## gas-phase dissociation CoCp(NH3) → CoCp + NH3
ωB97M-V//ωB97X-D3(BJ) results
remark: not checked against measurements
bond dissociation energy at 0 K: 1.29 eV